First-principles data

We ran ωB97X-D3(BJ) on the product complex of the gas-phase ligand exchange Ni(tmeda)Cl2 + SiH2I2 → Ni(tmeda)ClI + SiH2ClI (triplet; tmeda: tetramethylethylenediamine) and found that its r_Si–Cl (bond formed during the reaction) is 2.06 Å and its Mayer bond order of the new Si–Cl bond made by the reaction is 1.08. When the transition state for the gas-phase protolysis reaction SiHCl(NH2)2 + NH3 → SiH(NH2)3 + HCl (singlet PES, step 1/2) is calculated with ωB97X-D3(BJ), the r(Si–Cl) of the scissile bond is 2.91 Å, the MBO of the Si–Cl bond that breaks in the reaction is 0.26, the r(H–N) of the scissile bond is 1.06 Å, the MBO of the H–N bond that breaks in the reaction is 0.82, the r_Si–N (bond formed during the reaction) is 1.87 Å and the Mayer bond order of the new Si–N bond made by the reaction is 0.78. We ran ωB97X-D3(BJ) on the transition state of the gas-phase oxidative addition Pt(CH3)2(cod) + SiH2Cl2 → Pt(SiH2Cl)(CH3)2(cod)Cl (singlet path; cod: 1,5-cyclooctadiene) and found that its length of the breaking Si–Cl bond is 2.22 Å, its Mayer bond order of the scissile silicon–chlorine bond is 0.82, its Pt-Si distance (forming bond) is 2.43 Å, its Mayer bond order of the developing platinum–silicon bond is 0.66, its Pt-Cl distance (forming bond) is 2.50 Å and its Mayer bond order of the developing platinum–chlorine bond is 0.34. We ran ωB97X-D3(BJ) on a ligand-exchange intermediate for IrCl3(g) + SiH2Cl2(g) → IrHCl2(g) + SiHCl3(g) (triplet, whose only reacting bonds are the old Ir-Cl and the new Ir-H) and found that its r_Si–Cl (bond formed during the reaction) is 3.07 Å and its Mayer bond order of the new Si–Cl bond made by the reaction is 0.10.